First-principles data

DFT (PBEsol) gives MnPd4CuNi3 (Fmm2) (remark: doubtful: the average over energy may be far from the value at the Fermi level itself, and can even change the other way) a DOS within ~0.4 eV of E_F of 1.237 states/eV per atom and a spin polarisation near the Fermi level of -16.88 %. HSE06 hybrid DFT gives neutral iridium on the nickel site (Ir_Ni) (5-fold site) in Ge4 Ir1 La2 Ni3 (P4mm) (30-atom cell) a DOS within ~0.4 eV of E_F of 0.466 states/eV per atom. r2SCAN meta-GGA gives a carbon dopant on a silicon site (C_Si) (next to 4 Mo, 2 Si and 4 Ti) in Mo2 Si5 Ti4 (C2/c) (1 in 20) a DOS within ~0.4 eV of E_F of 0.465 states/eV per atom. r2SCAN+SOC gives neutral magnesium on the gold site (Mg_Au) in Au1 Mg3 Pt2 (P4/mmm) (54-atom cell) a DOS within ~0.4 eV of E_F of 0.247 states/eV per atom. r2SCAN meta-GGA predicts that Au1 Rh3 Y4 (P4/mmm) has a DOS within ~0.4 eV of E_F of 0.528 states/eV per atom. r2SCAN meta-GGA predicts that a neutral copper vacancy (V_Cu) (site 1 of 2) in Ag3 Al1 Cu2 (P3m1) (24-atom cell) has a DOS within ~0.4 eV of E_F of 0.272 states/eV per atom. vdW-DF3-opt1 predicts that C1 Ni3 (P6_322) has a DOS within ~0.4 eV of E_F of 0.672 states/eV per atom. SG4 predicts that C7 Ta4 Ti3 (R3m) has a DOS within ~0.4 eV of E_F of 0.292 states/eV per atom. r2SCAN meta-GGA gives C3 La2 Mo1 W1 (Cm) a DOS within ~0.4 eV of E_F of 0.458 states/eV per atom. DFT (PBEsol) predicts that an antimony dopant on a bismuth site (Sb_Bi) in Bi1 Ge2 Y2 (P4/mbm) (1 in 6) has a DOS within ~0.4 eV of E_F of 0.577 states/eV per atom. SCAN+rVV10 gives a neutral rhodium vacancy (Vac_Rh) (next to 10 Rh and 2 V) in Rh7 V1 (Fm-3m) (32-atom cell) a DOS within ~0.4 eV of E_F of 1.061 states/eV per atom. r2SCAN+rVV10 gives Ca2 Cu1 Pt3 (R-3m) a DOS within ~0.4 eV of E_F of 0.471 states/eV per atom.